Computed values

compound  space group  system  method  remark  result  expt.
InAl3P2SbAs  Amm2  at 1.5 GPa  GFN1-xTB (tight binding)  -  atomic volume 22.2 Å³/atom  -
Y3AgAl5  P-62m, no. 189  -  DFT-LDA  -  heat of formation -0.54 eV per atom  -
CaMgTe2  R-3m, no. 166  -  GGA-PBEsol  -  low-frequency dielectric constant 15.9  -
NbTe2  R3m  -  HSEsol  -  electronic density of states near the Fermi level (within about 0.2 eV) 0.758 states/eV per atom; average v_F 3.255 10⁵ m/s  -
InAl2NP2  Imm2  -  r²SCAN  -  electron effective mass 0.19 m0  -
Sc4SnO8  C2/m, no. 12  using the Ga4SnO8 cell parameters  r²SCAN  -  lowest zone-center optical phonon frequency (negative if imaginary) 117.9 1/cm; ⟨ε_∞⟩ 4.100; zero-frequency electronic refractive index (directional average) 2.025  -
FrCsAt2  P4/mmm, no. 123  -  r²SCAN+D3(BJ)-ATM  -  low-frequency dielectric constant 7.1  -
PdPtSn2S8  P-1, no. 2  +3.6% equibiaxial strain in (100), other strain components zero  r²SCAN+D3(BJ)  -  E(ε) − E(0) 31.41 meV per atom; mean biaxial stress (tension positive) 6.271 GPa  -
LaLuAg2Cu2Zn6  Imm2  -  r²SCAN  without LO-TO splitting  maximum zone-center phonon frequency (no LO-TO splitting) 234 1/cm  -
Cs2MnF2Cl4  I4/mmm, no. 139  -  r²SCAN+rVV10  -  largest local spin magnetic moment μ_spin 2.671 μ_B  -
tin(IV) fluoride (SnF4)  I41md, no. 109  -  HSE  -  calculated smallest direct gap 5.403 eV  -
Sc3LiAl2  P4/mmm, no. 123  -  r²SCAN  -  lowest zone-center optical phonon frequency (negative if imaginary) 110.0 1/cm  -
CaLaPt2Zn2  P-3m1, no. 164  -  r²SCAN  -  second-order elastic constant C44 21.87 GPa; ν_VRH 0.405; isotropic aggregate V_P 3.214 km/s; aggregate shear-wave velocity V_S 1.282 km/s; θ_D^el 155.7 K  -
InAl3As4  P3m1, no. 156  -  GGA-PBEsol  -  lowest zone-center optical phonon frequency (negative if imaginary) 42.14 1/cm  -
TiClI3  P63mc, no. 186  pressurized to 6 GPa  MACE-MPA-0+D3(BJ) (machine-learned potential)  without LO-TO splitting  maximum zone-center phonon frequency (no LO-TO splitting) 461 1/cm  -
NbNi6Si  P-6m2, no. 187  -  GGA-PBEsol  -  calculated electronic band gap 0.00 eV  -
CaGeCl4  C2/m, no. 12  -  rVV10  -  electron effective mass 0.68 m0  -
Mg3AlGaO6  R3m, no. 160  -  DFT-LDA  -  calculated electronic band gap 3.21 eV  -
HfZr2N  C2, no. 5  uniaxial strain ε = +0.5% along [100]  MACE-MPA-0 (machine-learned potential)  without LO-TO splitting  maximum zone-center phonon frequency (no LO-TO splitting) 472 1/cm  -
ScGaN2  R-3m, no. 166  uniaxial strain ε = -1% along [0001]  r²SCAN  -  calculated electronic band gap 1.84 eV  -
HfTi2IrAu2Al3  Amm2, no. 38  -  r²SCAN  -  e-ph coupling constant 0.367; electron MFP at 300 K 4.035 nm  -
Be3HgS4  Cmmm, no. 65  -  HSE  -  atomic volume 14.6 Å³/atom  -
La2Zn2AsSbO2  P4mm, no. 99  -  DFT-LDA  without LO-TO splitting  maximum zone-center phonon frequency (no LO-TO splitting) 434 1/cm  -
K3Al2GaSb3H3  Cm, no. 8  -  DFT-LDA  doubtful  electron effective mass 0.12 m0  -
KRbSrZn2Se4  Cm, no. 8  -  r²SCAN  -  avg. NN distance at the Sr site (10 neighbors) 3.292 angstrom  -
Al2TeS2  Cc, no. 9  -  r²SCAN+D3(BJ)  -  reciprocal of the direction-averaged inverse hole effective mass 0.918 m0  -
Ni2CoIn3  Cmmm  -  MACE-MPA-0 (machine-learned potential)  -  lowest zone-center optical phonon frequency (negative if imaginary) 48.11 1/cm  -
KLiCdSe2  P3m1, no. 156  -  HSE  -  calculated electronic band gap 2.07 eV  -
fluorite-type PtSn2  Fm-3m, no. 225  +2% equibiaxial strain in (111), other strain components zero  PET-OMAD-S (machine-learned potential)  -  E(ε) − E(0) 9.610 meV per atom; mean biaxial stress (tension positive) 3.240 GPa  -
Mn3Ge  Fm-3m, no. 225  -  HISS  -  calculated electronic band gap 0.00 eV  Mn3Ge (phase not stated): band gap = 0 eV (a metal, no gap)
PbCl4  I-42m  at 3 GPa  HSE06+D3  -  lowest zone-center optical phonon frequency (negative if imaginary) 75.04 1/cm  -
Cs2K2OAt2  I4/mmm, no. 139  -  r²SCAN  without LO-TO splitting  maximum zone-center phonon frequency (no LO-TO splitting) 265 1/cm  -